Calculated properties

Formula	Symmetry	Functional	Largest screened d-shell local moment in the paramagnetic phase [μB]	Largest instantaneous d-shell magnetic moment [μB]	Quasiparticle mass enhancement
InMo₂C	P6̄m2, no. 187	PBEsol+DMFT	0.132	1.766	1.140